First-principles data

| Formula | Case | Theory | Remark | Segregation energy at the most stable site, relative to an interstitial site in bulk CuAl<sub>2</sub> (negative = favourable) [eV] |
|---|---|---|---|---|
| interstitial B at the coincidence interface of Al-terminated θ-CuAl2(001) with Ti(0001) | one solute atom per 1.08 nm², matched at 3:15 surface cells, rotated by 15°, Ti strained by 0.1% and -3.6% | RPBE | not checked against measurements; an idealized interface, with no sites tried inside the Ti; the partner has distorted; may depend strongly on the coverage; the interface was relaxed in a higher electronic state | -2.07 |